{"formula": "tetragonal TaGe2", "sg": "I4/mmm", "xc": "PBE", "D_calc [g/cm^3]": 10.97, "average nearest-neighbor distance ⟨d_NN⟩ [Å]": 2.781, "cell length a [Å]": 3.399, "lattice parameter c [Å]": 8.547, "⟨d⟩ from the Ta site to its 10 NNs [Å]": 2.800, "lab value": "TaGe2 (CrSi2 type, P6222): density 11.392 g/cm³ (X-ray density)"}
{"formula": "trigonal In2GaAl3N6", "sg": "P3m1", "case": "under 2.5 GPa pressure", "xc": "PBEsol+D3(BJ)", "directionally averaged hole effective mass (harmonic mean) [mₑ]": 0.637}
{"formula": "VCrCl6", "case": "sheet, +1% uniaxial strain in its plane, at right angles to a shortest lattice vector, other dimensions held", "xc": "PBEsol", "largest on-site spin moment [Bohr magnetons]": 2.864}
{"formula": "Li2TaVO6", "sg": "R3", "case": "on the lattice of Li2TaNbO6", "xc": "TPSS", "calculated VBM–CBM gap [eV]": 2.52}
{"formula": "tetragonal CoPtAl2", "sg": "P4/mmm", "xc": "PBE", "N(E) within ~0.2 eV of E_F [states/eV per atom]": 0.332, "average Fermi velocity [10⁵ m/s]": 6.675, "electron spin polarization in an energy window around E_F [%]": 22.71, "largest on-site spin moment [Bohr magnetons]": 0.781}
{"formula": "trigonal Zr2SSe2Te", "sg": "P3m1", "case": "uniaxially strained by +1% along [1-100]", "xc": "PBE+D3(BJ)", "average volume per atom [Å³ per atom]": 24.8}
{"formula": "PbTe", "case": "freestanding sheet", "xc": "HSE06", "ionization potential (IP) [eV]": 4.67}
{"formula": "monoclinic Ge4WSnO8", "sg": "P2/m", "xc": "PBE", "N(E) within ~0.4 eV of E_F [states/eV per atom]": 0.193}